HfCuF6 (space group R-3)
functional: MVS
density of states within about 0.4 eV of the Fermi energy: 0.334 states/eV per atom
spin polarization near the Fermi level: -100 %
max. atomic spin moment ms: 0.846 Bohr magnetons

V2Pt3S5Se5 (space group P3m1)
functional: MS-B86bl
density of states within about 0.4 eV of the Fermi energy: 0.346 states/eV per atom
spin polarization near the Fermi level: 65.26 %
max. atomic spin moment ms: 1.412 Bohr magnetons

Al6Se5S (space group P3m1), pressurized to 2 GPa
functional: revPBE0
calculated Eg: 2.45 eV

C8H12O4 (space group P-1), pressurized to 8 GPa
functional: r2SCAN+D3(BJ)-ATM
calculated minimum direct band gap: 3.507 eV